Compound & Case & Theory & Remark & Result \\
\hline
interstitially incorporated Ge in amorphous Ta$_2$N & relaxed from the largest voids, mean over sites & PBEsol on r2SCAN geometries & not checked against measurements; a learned potential made the glass; the glass settled further at some sites & solution energy with bulk germanium as the reference state -0.66 eV \\
interstitially incorporated Cu in amorphous HfSiO$_4$ & charge -1, Fermi level at mid-gap, mean over cells' lowest sites & PBEsol on r2SCAN geometries & not checked against measurements; a learned potential made the glass & solution energy with bulk copper as the reference state 3.06 eV; solution energy relative to a free Cu atom -1.01 eV \\